DFT results

At the PBEsol level, the band of the rock of CH3 bonded to Si (the 2nd highest in wavenumber of 3 such; 2 modes per cell) at the reacting site after the step N-H* + SiMe3(NMe2) → N-SiMe3* + HNMe2 on Si(100)-(2×1) surface made up of H–Si–Si–NH2 dimers with all NH2 groups on one side of the row (in-plane cell area of 1.2 nm²) (remark: not checked against measurements; the product may have lower forms) shows an out-of-plane IR intensity per cell of 6.0 km/mol. At the rev-vdW-DF2 level, the surface reaction Al(CH3)_ad → Al_ad + CH3_ad on Ni(111) (remark: this method missed its lab check) shows a forward activation barrier from the adsorbed reactant of 1.26 eV. According to r²SCAN-D4//ωB97X-D3(BJ), the gas-phase ion-pair formation e⁻ + Ti(OEt)4 → Ti(OEt)3⁺ + OEt⁻ + e⁻ (remark: not checked against measurements) has a thermodynamic threshold energy at 0 K of 8.76 eV. According to transition-state theory on r²SCAN+rVV10, the reaction Si-C + HBr → Si-Br + H-C of one molecule with one Si-C bond in amorphous SiCN:H with a hydrogen content of 39 at.% (simulation cell Si36N22C28H54) (scission of a representative 1.87 Å bond, with 1 N and 3 C around the attacked silicon and 2 H and 2 Si around the leaving carbon, whose other bonds lie 105°, 113° and 117° from it) (remark: not checked against measurements; the glass is a bond-switching model; other bonds change too; may be several orders of magnitude too high; the highest of 2 saddles; no tunnelling or back reaction) has a common logarithm of the rate constant in s⁻¹ at T = 25 °C, given a molecule neighboring the bond of -29.6 and a log10 per-bond rate (s⁻¹, equilibrated with 1 bar of gas, 25 °C) of -29.8. At the r²SCAN+rVV10 level, the ligand transfer F* + GeCl4 → Cl* + GeFCl3, which hands Cl to a top Si atom (originally bonded to 3 O and 1 F) on α-cristobalite SiO2(101) with an F coverage of 4.9 nm⁻² (surface area of 1.63 nm² per cell) (remark: not checked against measurements) shows an energy of adsorption before the reaction step (negative if bound) of -0.39 eV, an overall reaction energy, separated reactants to separated products of 0.61 eV, an energy change from the separated reactants to the products as adsorbed, desorption not included of 0.32 eV and an energy to desorb the gaseous product of 0.30 eV. At the ωB97M-V//ωB97X-D3(BJ) level, the gas-phase dissociative electron attachment e⁻ + SeH(OMe) → SeH + OCH3⁻ (remark: not checked against measurements) shows a thermodynamic threshold energy at 0 K of 0.60 eV. According to RPBE, B2H6 on a (2×1)-O overlayer at threefold hollows on Mo(110), θ_O = 1/2 ML (coverage 0.89 per nm², reacted: split into B2H5 (on Mo and O) and H (on Mo), 2 B-H bonds opened) (remark: not checked against measurements; other products may be lower) has an energy of reactive adsorption from the gas phase, negative for exothermic adsorption of -0.13 eV. According to rev-vdW-DF2//r²SCAN+rVV10, trisilylamine adsorbed on bare monoclinic ZrO2(-111) (coverage 0.75 per nm², reacted: split into SiH3 (on O) and Si2NH6 (on Zr), 1 Si-N bond opened) (remark: not checked against measurements; other products may be lower) has an energy of reactive adsorption from the gas phase, negative for exothermic adsorption of -2.11 eV. At the rev-vdW-DF2 level, the reaction H2* → 2 H* on Si-terminated tetragonal MoSi2(112) precovered with 16.9 F per nm² (in-plane cell area 1.24 nm²) (remark: this method missed its lab check on clean surfaces' barriers; the surface itself rearranges; the barrier may be too high, as the path starts above the reactants' lowest state; the layer rearranges into a higher form than its reference, and a lower one may exist; may include a further rebuilding of the surface; the saddle is mainly another motion than the bond's breaking) shows a forward activation barrier from the adsorbed reactant of 1.28 eV and a reverse reaction barrier with respect to separately adsorbed products of 1.24 eV. According to binary-encounter-Bethe (BEB) theory on Hartree-Fock orbitals with an ωB97M-V threshold, gaseous CHF2Br (name: bromodifluoromethane) (remark: not checked against measurements) has a total cross section for ionization by electron impact at 12 eV of 0.167 Å², a total cross section for ionization by electron impact at 15 eV of 0.957 Å², a total cross section for ionization by electron impact at 20 eV of 2.27 Å², a total cross section for ionization by electron impact at 30 eV of 4.49 Å², a total cross section for ionization by electron impact at 50 eV of 6.64 Å² and a total cross section for ionization by electron impact at 70 eV of 7.30 Å². At the ωB97M-V//ωB97X-D3(BJ) level, the gas-phase dissociation AlH2(hmds)⁺ → AlH(hmds)⁺ (rearranged) + H (hmds: bis(trimethylsilyl)amido) (remark: not checked against measurements) shows a fragmentation energy at 0 K of 0.99 eV. At the r²SCAN+rVV10 with HSE06 band edges level, Mo on In's site in In3AlAs4 (P-43m) (an ordered alloy, in the growth that favours it most, with chemical potentials relative to the elements of -0.35 eV for Mo and -0.42 eV for In) (remark: not converged with the cell's size; not checked against measurements) shows a ΔEf(q = +2) with the Fermi energy at the VBM of 1.74 eV. According to optB88-vdW//rev-vdW-DF2, the reaction CCHCHCHC(C)CHC* + O* → CCHC(C)CHCHCC* + OH* on Ru(0001) (remark: not checked against measurements) has a ΔE of reaction with adsorbates at infinite separation of 1.13 eV. According to r²SCAN, a phosphorus interstitial defect (P(i)) in 3C-CSi (F-43m) (at the global minimum of its migration energy profile) (remark: a rival form or path lies close; not checked against measurements) has a minimum eigenvalue of the elastic dipole tensor P(q = +1), electron chemical potential at the VBM (positive for a defect that expands the host) of 28.7 eV, a middle of the three eigenvalues of the elastic dipole P, charge state q = +1, Fermi level pinned at the VBM, P > 0 for expansion of 31.1 eV and a P_max(q = +1, EF = E_VBM), largest eigenvalue of the elastic dipole tensor (positive = expansion) of 46.6 eV. According to HSE06+rVV10 on r²SCAN+rVV10 geometries, isolated Zn atom on defective free-standing ML GaS (one V_S, upper face) (remark: the same calculation in r2SCAN+rVV10 missed its lab check; may not be converged; a lower state that displaces an atom of the sheet isn't counted) has a maximum binding energy over all sites, relative to the free atom (positive = bound) of 0.65 eV and an energy at the global minimum site vs. adatom on the pristine sheet of -0.51 eV. According to rev-vdW-DF2, PtCl2(CO)2(ad) + H(ad) → PtCl(CO)2(ad) + HCl(ad) on PtSi(011) (Si termination, b < a < c) (remark: further bonds break past the saddle) has a Pt–Cl distance in the transition state, breaking bond of 3.04 Å, a chlorine-hydrogen distance in the activated complex (bond being formed) of 1.55 Å, a transition-state imaginary-mode wavenumber with immobile slab atoms, sign dropped of 656 cm-1, a net atomic Bader charges summed over the adsorbate in the transition state of -1.22 e and a zero-point vibrational energy correction to the forward reaction barrier of -0.11 eV.